DFT results

PBEsol run on LaIr2B2N (I4/mmm), Pb on the Ir site, 1/10 substitution finished: energy of substitution = 4.20 eV
HSE06 run on TaVMo6 (P4/mmm), Sc substituting for Ta, 1 in 4 (remark: doubtful: it includes the strain energy of another functional's geometry) finished: energy of substitution = 1.30 eV
r²SCAN run on PtPdTe3S, Au on the Pt site in a sheet, 1/4 substitution (remark: doubtful: it includes the strain energy of another functional's geometry) finished: energy of substitution = 1.41 eV
OFR2 run on Zr4MoIn3 (P4/mmm), Ta substituting for Zr (13-fold site), 1 in 16 (remark: doubtful: it includes the strain energy of another functional's geometry) finished: energy of substitution = 0.35 eV